Computed values

1L HfS₂/1T-TaS₂; r2SCAN+rVV10 with HSE06 band edges (remark: this method failed a lab check: a barrier's change between two contacts, against spectra); Schottky barrier height for electrons 0.394 eV; Schottky barrier height for holes 1.659 eV